Computed values

With r²SCAN + harmonic transition-state theory, we obtain for an O vacancy near the interface of amorphous SiO2 on amorphous InGaZnO4 (model 2) (3.4 Å into the amorphous InGaZnO4 from interface 2, total charge 0, reaction: the O vacancy + H2 → 2 H on its cations) (remark: one path at one site in one model; only H's modes are counted; no tunnelling; not checked against measurements) a forward H/D kinetic isotope effect at 125 °C of 3.7, a forward H/D kinetic isotope effect at 400 °C of 2.6, a k_H/k_D for the reverse reaction at 125 °C of 2.0 and a k_H/k_D for the reverse reaction at 400 °C of 1.7.
With r²SCAN+rVV10, we obtain for a surface Si atom (bonded to 3 Si, and to B of the adsorbate; 0.2 Å below the adsorbate-free surface's top heavy atom) beside reacted BMe3 (split into C2H6B (on Si) and CH3 (on Si)) on clean Si(100)-p(2×2) with buckled dimers (coverage 0.85 per nm²) (remark: other products may be lower) a minimum Si–Si bond length of 2.36 angstrom, a largest bonded Si–Si distance of 2.43 angstrom and a bond length between surface Si and adsorbate B of 2.03 angstrom.
Calculations on P42/nmc HfO2 containing 6.25% uncompensated V_O per O site (stress-free, Hf32O60 cell) with HSE06 on r²SCAN+rVV10 geometries (remark: not checked against measurements; the tetragonal cell is distorted, and is tetragonal only on average) yield a highest occupied level relative to that of the polar Pca2_1 phase, aligned at the anions of 0.12 eV and a CBM position referenced to the CBM of the polar Pca21 phase, using anion alignment of -0.02 eV.
Calculations on interstitial hydrogen in amorphous gallium zinc oxide (Ga:Zn = 1:5) (28 sampled sites that can trap electrons, Fermi level at the conduction band minimum) with HSE06 (relaxed in HSE06) (remark: a learned potential made the glass) yield a fraction of sites with thermodynamically stable charge state +1 of 100 %.
Calculations on Fe on Al's site at the top of the slip by [001] on (110) in RuAl [Pm-3m] with PBEsol on r²SCAN geometries (remark: not checked against measurements; the straight path's top, though a path that relaxes sideways is lower) yield a segregation energy at the site closest to the fault plane (negative = bound) of 0.639 eV and a minimum segregation energy among sites near the fault, negative if attractive of 0.005 eV.
With transition-state theory on r²SCAN-D4//PBE0-D3(BJ), we obtain for the gas-phase reaction B(NEtMe)3 + HF → BF(NEtMe)2 + HNEtMe (remark: not checked against measurements; the barrier from the reactants' complex may be much higher) a common logarithm of the pseudo-unimolecular rate constant in s⁻¹ at 200 °C with the co-reactant at 100 Pa of -1.4, a common logarithm of the pseudo-unimolecular rate constant in s⁻¹ at 300 °C with the co-reactant at 100 Pa of -0.7 and a common logarithm of the pseudo-unimolecular rate constant in s⁻¹ at 400 °C with the co-reactant at 100 Pa of -0.2.
With CCSD(T)//ωB97X-D3(BJ), we obtain for the gas-phase dissociation IrClBr2 → IrBr2 + Cl (remark: not checked against measurements) a BDE at 0 K of 2.49 eV.
Calculations on the gas-phase reaction W(O)HCl3 → WOCl2 + HCl with ωB97M(2)//PBE0-D3(BJ) (remark: not checked against measurements; the products need a change of spin) yield an enthalpy of activation, ΔH‡, at T = 298 K for one step of 174.4 kJ mol⁻¹.
Calculations on a surface Ru atom (bonded to 9 Ru, and to 2 C and Ru of the adsorbate; 0.1 Å above the adsorbate-free surface's top heavy atom) beside intact adsorbed (2,4-dimethylpentadienyl)(ethylcyclopentadienyl)ruthenium on bare Ru(0001) (coverage 0.99 per nm²) with r²SCAN on r²SCAN+rVV10 geometries (remark: partly dissociated, with a bond stretched by over 18%) yield a Bader atomic charge q(Ru) in the electronic ground state of 0.08 e and a final-state Bader charge of Ru, including the core-hole charge of -0.22 e.
Calculations on the EI fragmentation GaH2(AsH3) + e⁻ → [AsH3]⁺ + GaH2 + 2e⁻ (gas phase) with PBE0-D3(BJ)//ωB97X-D3(BJ) (remark: not checked against measurements) yield a thermochemical threshold E_th(0 K) of 10.12 eV.
With transition-state theory on HSE06-D3(BJ)//r²SCAN+rVV10, we obtain for bis(cyclopentadienyl)ruthenium adsorbed on a full inhibitor layer of acetylacetone (enol) (bound by Hacac + NH2* → C5H7O2* + NH3; 3.4 per nm²) on non-crystalline Si3N4 with 4.3 surface NH2 and 4.3 surface NH per square nanometer (1.16 nm² cell, gas at 10 Pa) (remark: not checked against measurements; one patch of a glass that a learned potential made; the slab has a lower form; with estimated vibrations) a log10 of the equilibrium fractional coverage by the intact molecule at 250 °C, ignoring reactions of -7.2.
Calculations on Co adatom on a free-standing 1T-HfS2 monolayer with a nearest-neighbour S divacancy across the layer, one vacancy in the top and one in the bottom face with RPBE on r²SCAN+rVV10 geometries (remark: not checked against measurements) yield an out-of-plane migration barrier through the layer from the landing site of 1.74 eV.
With PBE0-D3(BJ)//ωB97X-D3(BJ), we obtain for the gas-phase dissociative ionization e⁻ + CH2CHO → C2H3⁺ + O + 2 e⁻ (parent molecule: vinoxy radical) (remark: not checked against measurements) a thermochemical threshold E_th(0 K) of 14.20 eV.
With r²SCAN+rVV10, we obtain for AlHMe2 adsorbed on fluorinated monoclinic HfO2(-111), with 18.3 F per nm² (coverage 0.76 per nm², reacted: split into AlCH3 (on F) and CH4 (unbound), 1 Al-H and 1 Al-C bonds opened and 1 C-H bond formed) (remark: not checked against measurements; counts from the monomer, though the vapour can be largely dimers; the surface is metastable, as it has a lower form; other products may be lower) a reactive adsorption energy relative to the gas-phase molecule (negative = exothermic) of -1.90 eV.
With scalar-relativistic ωB97M-V, we obtain for the Be–Ne pair (neutral atoms, isolated) (lowest electronic state found, head-on collision, by centre-of-mass energy) (remark: not checked against measurements) a minimum approach distance at an energy of 1000 eV of 0.1996 angstrom and a minimum approach distance at an energy of 3000 eV of 0.1052 angstrom.
With r²SCAN+rVV10, we obtain for a free-standing (010) film of 6 cation layers cut from monoclinic (P21/c) ZrO2 (with 2 HF taken up on each face per 27 Å² cell) (remark: the same calculation in HSE06 missed its lab check; sensitive to the arrangement of H; the k-mesh can miss a band edge) a depth of the bulk valence band maximum below the average of the two surface vacuum levels of 7.61 eV.
With transition-state theory on optB88-vdW//r²SCAN+rVV10, we obtain for the reaction HfI4 → HfI3* + I* at a full inhibitor layer of (dimethylamino)trimethylsilane (bound by SiMe3(NMe2) → SiC5H14N* + ½ H2; 2.0 per nm²) on bare (110) face of tungsten (1.48 nm² cell, gas at 10 Pa) (remark: not checked against measurements; from a constrained structure, not a true saddle; the inhibitors move aside, over an unknown barrier; the rate leaves out the wait in a deeper state, so may be far too fast; the top may be a constrained point on the way into the layer; with estimated vibrations) a log10 of the rate constant from the adsorbed state in s⁻¹ at 250 °C of 11.6.
Calculations on gaseous CuCp(thf) (name: (cyclopentadienyl)(tetrahydrofuran)copper) with binary-encounter-Bethe (BEB) theory on Hartree-Fock orbitals with an ωB97M-V threshold (remark: not checked against measurements; Hartree-Fock's electronic state may differ from DFT's) yield a total cross section for ionization by electron impact at 50 eV of 22.7 Å², a total cross section for ionization by electron impact at 70 eV of 24.7 Å², a total cross section for ionization by electron impact at 100 eV of 24.7 Å², a total cross section for ionization by electron impact at 200 eV of 20.7 Å², a total cross section for ionization by electron impact at 500 eV of 12.8 Å² and a total cross section for ionization by electron impact at 1000 eV of 7.99 Å².
Calculations on an In atom (neighbours O at 2.02, 2.09, 2.14 and 2.21 Å; H at 1.81 Å; nearest metal Zn at 3.01 Å; 1.81 Å from the defect) at an O vacancy holding two H (charge +2; as one H on metal and a hydroxyl; the missing O was bonded to 4 In; nearest metals In at 2.0 Å, In at 2.2 Å, In at 2.3 Å, In at 2.5 Å and Ga at 3.5 Å) in a-In–Ga–Zn–O with cation ratio In:Ga:Zn = 3:1:2 with LAK on r²SCAN geometries (remark: such values missed their lab check, which had only other elements; a learned potential made the glass; includes a lasting rearrangement of the glass; the sign means little, as η is near 1) yield a ¹¹⁵In C_Q of -185 MHz and an EFG tensor asymmetry of 0.98.
With transition-state theory on rev-vdW-DF2//r²SCAN+rVV10, we obtain for the reaction SiH4(g) → SiH3* + H* (dissociative adsorption) at the two atoms of one dimer (bare Si and bare Si) on clean Si(001)-2×1 with a single Sb atom immediately beneath the site (2.36 nm² cell) (remark: r2SCAN+rVV10 missed its lab check on barriers; a barrierless path may exist; its electronic state is in doubt) a log10 of the reaction rate per free site in s⁻¹ from the gas at 1 Torr and 400 °C of 1.7, a log10 of the reaction rate per free site in s⁻¹ from the gas at 1 Torr and 600 °C of 2.1, a log10 of the reaction rate per free site in s⁻¹ from the gas at 1 Torr and 800 °C of 2.3, a log10 of the reaction rate per free site in s⁻¹ from the gas at 1 Torr and 1000 °C of 2.5, a log10(k/s⁻¹) from the adsorbed state at 400 °C of 9.1 and a log10(k/s⁻¹) from the adsorbed state at 600 °C of 9.7.
Calculations on a-ZrO2/a-SiO2 interface with a nearby oxygen vacancy (0.3 Å into the amorphous ZrO2 from interface 1, at a site bonded to 1 Si + 1 Zr, Fermi level at the VBM of amorphous ZrO2, against O2 molecules) with HSE06 hybrid DFT (remark: one site in one model; not checked against measurements) yield a formation energy of the defect with charge q = +1 of 2.93 eV and a formation energy of the defect with charge q = 0 of 5.40 eV.
Calculations on the gas-phase dissociation GaF3(PMe3)⁺ (in loosely held pieces) → GaF3⁺ + PMe3 with ωB97M-V//ωB97X-D3(BJ) (remark: not checked against measurements) yield a ΔE_diss(0 K) of 6.30 eV.
Calculations on Cl interstitial in amorphous In-Ga-Zn-O (In:Ga:Zn = 1:1:4) (at a site where it rests at charge -1 as a chloride ion, with Cl bonded to Zn at 2.50 Å, Zn at 2.83 Å, In at 2.84 Å, Fermi level at the conduction band minimum, against ½Cl2) with r2SCAN meta-GGA (remark: a learned potential made the glass; not checked against measurements; one site in one model) yield a formation energy at charge -1 of -1.20 eV.
With r²SCAN+rVV10, we obtain for the reaction [C2H3O2]* + WCl5 → Cl* + [C2H3O2]WCl4* at a full inhibitor layer of acetic acid (bound by AcOH → C2H3O2* + ½ H2; 5.6 per nm²) on bare TiN(100) (1.78 nm² cell) (remark: not checked against measurements; in the adsorbed product the ligand only bridges to the surface) a final-state energy with products adsorbed, relative to reactants at infinite separation of -0.90 eV.
With ωB97M-V//ωB97X-D3(BJ), we obtain for the gas-phase dissociative electron attachment e⁻ + La(OMe) → La + OCH3⁻ (remark: not checked against measurements; an atom's spin-orbit lowering may be too small) a thermochemical threshold E_th(0 K) of 3.45 eV.
Calculations on CO on Al/Rh-terminated RhAl(110) with detailed balance with unit sticking on r²SCAN+rVV10//rev-vdW-DF2 (remark: the same calculation in rev-vdW-DF2 missed its lab check on binding energies) yield a log10 of the desorption rate constant in s⁻¹ at 200 °C of -5.5, a log10 of the desorption rate constant in s⁻¹ at 300 °C of -1.9 and a log10 of the desorption rate constant in s⁻¹ at 400 °C of 0.7.
Calculations on HfCl2* → HfCl* + Cl* on Si-terminated HfSi(210) (b < c < a) with r²SCAN+rVV10//rev-vdW-DF2 (remark: the same calculation in rev-vdW-DF2 missed its lab check) yield an E_a from the adsorbed reactant of 1.50 eV.
Calculations on the Al vacancy on Al/Ni-terminated D513 Ni2Al3(01-11) (ideal cut, lowest-energy termination) with RPBE + transition-state theory with r²SCAN vibrations (remark: the same calculation in r2SCAN missed its lab check on pure metals' adatoms; its lowest form is Ni vacancy plus Ni on Al's site; a lower form of the defect may exist; this ideal face wouldn't be stable in equilibrium) yield a log10 of the defect diffusion coefficient along [100] in cm²/s at 300 °C of -6.1, a log10 of the surface mass-transport diffusivity δD (cm³/s) at 100 °C along [100], stoichiometric crystal of -33.3, a log10 of the surface mass-transport diffusivity δD (cm³/s) at 300 °C along [100], stoichiometric crystal of -24.7 and a log10 of the surface mass-transport diffusivity δD (cm³/s) at 400 °C along [100], stoichiometric crystal of -22.4.
With r²SCAN-D4//ωB97X-D3(BJ) (ωB97X-V for some structures), we obtain for the product complex of the gas-phase ligand exchange MoF6 + Al(N(CH3)2)3 → Mo(N(CH3)2)F5 + Al(N(CH3)2)2F (singlet) (remark: not checked against measurements) an enthalpy at 298 K with respect to the infinitely separated reactants of -205.9 kJ mol⁻¹.
With transition-state theory on optB88-vdW//r²SCAN+rVV10, we obtain for bis(diethylamino)silane adsorbed on a full inhibitor layer of butanethiol (bound by BuSH → C4H9S* + ½ H2; 5.9 per nm²), less one molecule per cell, on bare Mo(110) (1.54 nm² cell) (remark: not checked against measurements; with estimated vibrations) a log10 of the rate constant for non-dissociative desorption in s⁻¹ at 150 °C of 11.0 and a log10 of the rate constant for non-dissociative desorption in s⁻¹ at 250 °C of 12.6.
Calculations on an O atom (bonded to 1 In, 1 Ga and 1 Zn; 3.68 Å from the defect) at an O vacancy (charge +2; the missing O was bonded to 2 In, 1 Ga and 1 Zn; nearest metals Zn at 2.0 Å, Ga at 2.4 Å, In at 2.4 Å, In at 2.4 Å and Zn at 3.2 Å) in a-In–Ga–Zn–O with cation ratio In:Ga:Zn = 2:1:2 with r2SCAN meta-GGA (remark: such values missed their lab check; a learned potential made the glass; includes a lasting rearrangement of the glass) yield a nuclear quadrupole coupling constant C_Q of ¹⁷O of 2.80 MHz and an EFG tensor asymmetry of 0.87.
Calculations on the reaction O-ZrCl3* + H2O → O-ZrCl2(OH)* + HCl (co-reactant's ligand exchange; following O-H* + ZrCl4 → O-ZrCl3* + HCl; the grafted Zr is bonded to one O and one OH of the surface) on amorphous InGaZnO4 with 6.9 OH/nm² (1.16 nm² cell) with HSE06-D3(BJ)//r²SCAN+rVV10 (remark: not checked against measurements; one patch of a glass that a learned potential made; the reference surface relaxed to a lower form) yield an adsorption energy before reaction (negative if bound) of -0.93 eV and a reaction energy ΔE, separated reactants → separated products, at the most favorable site found of 0.49 eV.